Simulation summary

formula; space group; system; method; result
LaScGeN₂O₂; P3m1, No. 156; -; DD-RSH-CAM; calculated minimum direct band gap 3.064 eV
Cs2HfClBr5; I4mm; -; DFT-HSE06; calculated minimum direct band gap 4.511 eV
Y₂GaAlN₄; C2/m, No. 12; +1% axial strain in the [010] direction; DFT-HSE06; "calculated minimum direct band gap 2.779 eV; E(ε) − E(0) 0.437 meV/atom; uniaxial stress σ (positive in tension) 1.234 GPa"
C₂H₈FN₄O₄P; Cc, No. 9; -; HLE17; calculated minimum direct band gap 5.522 eV